DFT (PBEsol) run on (111)-oriented antifluorite Li2Te surface, 3.7 Å thick finished: surface energy = 0.29 J/m²
DFT (PBE) run on (100)-oriented t-ZrO2 surface, 5.3 Å thick (remark: doubtful: it includes the strain energy of another functional's geometry) finished: surface energy = 1.52 J/m²; vs expt.: ZrO2 (tetragonal, P42/nmc): mean surface energy 0.9 J/m² (nanostructure, surface enthalpy, nanocrystalline samples, area from XRD crystallite size, oxide melt solution calorimetry)
DFT (PBE) run on (001)-oriented MnP-type PdGe surface [Pnma, orthorhombic], 6.3 Å thick finished: surface energy = 1.15 J/m²
revPBE run on (001)-oriented Cd2As3I surface [C2/c, monoclinic], 11.7 Å thick (remark: doubtful: it includes the strain energy of another functional's geometry) finished: surface energy = 0.42 J/m²
DFT (PBEsol) run on GaAlAsSb [P3m1], (11-20) surface, 6.3 Å film finished: surface energy = 0.56 J/m²
DFT (PBEsol) run on (11-20)-oriented wurtzite AlAs surface [P6_3mc, hexagonal], 4.0 Å thick (remark: doubtful: it includes the strain energy of another functional's geometry) finished: surface energy = 0.64 J/m²
PET-OMAD-S (machine-learned potential) run on TiMo2 [Fmmm], (010) surface, 4.6 Å film finished: surface energy = 2.46 J/m²
DFT (PBE) run on ε-Cu3Sn [Pmmn], (100) surface, 6.4 Å film (remark: doubtful: it includes the strain energy of another functional's geometry) finished: surface energy = 0.95 J/m²